Q: What does DFT (PBE) give for the (001) tetragonal Sc-Ag compound ScAg2 surface [I4/mmm] (d_slab = 13.5 Å)?
A: The surface energy is 1.29 J/m2.

Task: estimate the HSE06@PBE result for the (10-10) surface of α-NaS [P-62m] (4.4 Å film).
Answer: computed smallest direct gap 2.467 eV